Simulation summary

1. a-Ga2O3, O atom (bonded to 3 Ga; 3.64 Å from the defect) (the lower in shift of 2 such) at an O vacancy holding two H (charge +2; as one H on metal and a hydroxyl; the missing O was bonded to 3 Ga; nearest metals Ga at 1.9 Å, Ga at 2.3 Å, Ga at 2.5 Å, Ga at 2.7 Å and Ga at 2.9 Å): r2SCAN (remark: not checked against measurements; a learned potential made the glass; without the cell's charged background, about 0.2 eV higher per unit of positive charge; with the core hole its sign may differ) O 1s XPS binding energy shift (initial-state approximation) referenced to the mean of all O sites in the defect-free film 0.02 eV, defect-induced initial-state shift in the O 1s binding energy of the same atom -0.02 eV
2. amorphous oxide of In and Ga in the atomic ratio 1:5, O atom (bonded to 3 Ga; 2.93 Å from the defect) at interstitial H (charge -1; as H on metal; nearest metals In at 1.7 Å, Ga at 2.3 Å, Ga at 2.7 Å, Ga at 2.9 Å and Ga at 3.0 Å): r2SCAN (remark: not checked against measurements; a learned potential made the glass; usually not the lowest form at this charge; includes a lasting rearrangement of the glass; without the cell's charged background, about 0.2 eV higher per unit of positive charge; with the core hole its sign may differ) O 1s XPS binding energy shift (initial-state approximation) referenced to the mean of all O sites in the defect-free film 0.37 eV, defect-induced initial-state shift in the O 1s binding energy of the same atom 0.37 eV
3. amorphous oxide of Ga and Zn in the atomic ratio 1:1, O atom (bonded to 2 Ga and 1 Zn; 3.66 Å from the defect) at interstitial H (charge +1; as a hydroxyl; nearest metals Ga at 2.4 Å, Ga at 2.5 Å, Zn at 2.8 Å, Zn at 2.8 Å and Ga at 3.0 Å): r2SCAN (remark: not checked against measurements; a learned potential made the glass; without the cell's charged background, about 0.2 eV higher per unit of positive charge; with the core hole its sign may differ) O 1s XPS binding energy shift (initial-state approximation) referenced to the mean of all O sites in the defect-free film 0.44 eV, defect-induced initial-state shift in the O 1s binding energy of the same atom 0.24 eV
4. amorphous oxide of In and Ga in the atomic ratio 1:2, O atom (bonded to 1 In and 2 Ga; 3.11 Å from the defect) at an O vacancy holding one H (charge +1; as H on metal; the missing O was bonded to 3 Ga; nearest metals Ga at 1.6 Å, Ga at 2.8 Å, Ga at 2.9 Å, In at 3.1 Å and Ga at 3.5 Å): r2SCAN (remark: not checked against measurements; a learned potential made the glass; without the cell's charged background, about 0.2 eV higher per unit of positive charge; with the core hole its sign may differ) O 1s XPS binding energy shift (initial-state approximation) referenced to the mean of all O sites in the defect-free film 0.62 eV, defect-induced initial-state shift in the O 1s binding energy of the same atom 0.02 eV
5. amorphous In-Ga oxide (In:Ga = 2:1), O atom (bonded to 3 In; 2.39 Å from the defect) at interstitial H (charge -1; as H on metal; nearest metals In at 1.8 Å, In at 1.8 Å, Ga at 3.0 Å, Ga at 3.1 Å and In at 3.3 Å): r2SCAN (remark: not checked against measurements; a learned potential made the glass; usually not the lowest form at this charge; without the cell's charged background, about 0.2 eV higher per unit of positive charge; with the core hole its sign may differ) O 1s XPS binding energy shift (initial-state approximation) referenced to the mean of all O sites in the defect-free film -0.35 eV, defect-induced initial-state shift in the O 1s binding energy of the same atom -0.32 eV
6. amorphous In-Ga-Zn-O (In:Ga:Zn = 3:1:1), O atom (bonded to 3 In and 1 Ga; 2.88 Å from the defect) at an O vacancy holding one H (charge -1; as H on metal; the missing O was bonded to 2 In and 2 Zn; nearest metals Zn at 1.9 Å, In at 2.2 Å, In at 2.3 Å, Zn at 2.3 Å and Zn at 3.0 Å): r2SCAN (remark: not checked against measurements; a learned potential made the glass; it may ionize in a larger cell; metals trap two of the electrons, and in HSE06 such forms are almost never as stable as charge +1; without the cell's charged background, about 0.2 eV higher per unit of positive charge; with the core hole its sign may differ) O 1s XPS binding energy shift (initial-state approximation) referenced to the mean of all O sites in the defect-free film 0.15 eV, defect-induced initial-state shift in the O 1s binding energy of the same atom 0.01 eV
7. amorphous In-Ga-Zn-O (In:Ga:Zn = 10:1:1), O atom (bonded to 3 In; 3.34 Å from the defect) at interstitial H (charge +1; as a hydroxyl; nearest metals In at 2.6 Å, Ga at 2.7 Å, In at 2.7 Å, In at 3.3 Å and In at 3.4 Å): r2SCAN (remark: not checked against measurements; a learned potential made the glass; includes a lasting rearrangement of the glass; without the cell's charged background, about 0.2 eV higher per unit of positive charge; with the core hole its sign may differ) O 1s XPS binding energy shift (initial-state approximation) referenced to the mean of all O sites in the defect-free film -0.18 eV, defect-induced initial-state shift in the O 1s binding energy of the same atom -0.02 eV
8. amorphous oxide of Ga and Zn in the atomic ratio 1:5, O atom (bonded to 1 Ga and 3 Zn; 2.95 Å from the defect) at interstitial H (charge -1; as H on metal; nearest metals Zn at 1.7 Å, Zn at 2.0 Å, Zn at 2.4 Å, Zn at 2.5 Å and Zn at 2.9 Å): r2SCAN (remark: not checked against measurements; a learned potential made the glass; usually not the lowest form at this charge; without the cell's charged background, about 0.2 eV higher per unit of positive charge; with the core hole its sign may differ) O 1s XPS binding energy shift (initial-state approximation) referenced to the mean of all O sites in the defect-free film 0.01 eV, defect-induced initial-state shift in the O 1s binding energy of the same atom -0.04 eV
9. amorphous In-Ga-Zn oxide (In:Ga:Zn = 1:3:6), O atom (bonded to 1 Ga and 2 Zn; 2.56 Å from the defect) at an O vacancy holding one H (charge -1; as H on metal; the missing O was bonded to 2 Ga and 1 Zn; nearest metals Ga at 1.7 Å, Zn at 1.9 Å, Ga at 2.5 Å, Zn at 3.2 Å and Ga at 3.3 Å): r2SCAN (remark: not checked against measurements; a learned potential made the glass; it may ionize in a larger cell; metals trap two of the electrons, and in HSE06 such forms are almost never as stable as charge +1; without the cell's charged background, about 0.2 eV higher per unit of positive charge; with the core hole its sign may differ) O 1s XPS binding energy shift (initial-state approximation) referenced to the mean of all O sites in the defect-free film -0.32 eV, defect-induced initial-state shift in the O 1s binding energy of the same atom 0.16 eV
10. amorphous In-Ga-Zn-O (In:Ga:Zn = 1:4:1), O atom (bonded to 2 Ga and 1 Zn; 3.83 Å from the defect) at interstitial H (charge +1; as a hydroxyl; nearest metals Ga at 2.3 Å, Zn at 2.4 Å, Zn at 2.4 Å, Ga at 2.7 Å and Ga at 3.0 Å): r2SCAN (remark: not checked against measurements; a learned potential made the glass; without the cell's charged background, about 0.2 eV higher per unit of positive charge; with the core hole its sign may differ) O 1s XPS binding energy shift (initial-state approximation) referenced to the mean of all O sites in the defect-free film 0.04 eV, defect-induced initial-state shift in the O 1s binding energy of the same atom 0.03 eV
11. amorphous In-Ga-Zn-O (In:Ga:Zn = 3:1:2), O vacancy (charge 0): r2SCAN (remark: not checked against measurements; a learned potential made the glass; with the core hole its sign may differ; some sites may ionize in a larger cell; some sites include a lasting rearrangement of the glass) average over 24 defect sites of the mean initial-state O 1s core-level binding-energy shift of O atoms within 4 Å of the defect, relative to the same atoms without the defect 0.01 eV, initial-state O 1s BE shift (avg. over O within 4 Å of the defect vs. same atoms without it, min. of 24 sites) -0.22 eV, highest of 24 per-site averages of the initial-state O 1s XPS binding energy shift for oxygen within 4 Å of the defect, with respect to the same atoms in its absence 0.17 eV, 1σ spread of the initial-state O 1s core-level shift over 24 defect sites, each averaged over all O within 4 Å of the defect, referenced to the same atoms without the defect 0.10 eV
12. amorphous In-Zn oxide (In:Zn = 5:1), O atom (neighbours In at 2.08 Å (which has 5 O), In at 2.14 Å (5 O), In at 2.20 Å (6 O), Zn at 2.28 Å (5 O); 3.66 Å from the defect) at an O vacancy holding two H (charge 0; as two H on metals; the missing O was bonded to 3 In; nearest metals In at 1.8 Å, In at 2.2 Å, In at 2.3 Å, In at 3.1 Å and In at 3.3 Å): r2SCAN (remark: not checked against measurements; a learned potential made the glass; includes a lasting rearrangement of the glass; with the core hole its sign may differ) O 1s XPS binding energy shift (initial-state approximation) referenced to the mean of all O sites in the defect-free film -0.22 eV, defect-induced initial-state shift in the O 1s binding energy of the same atom -0.43 eV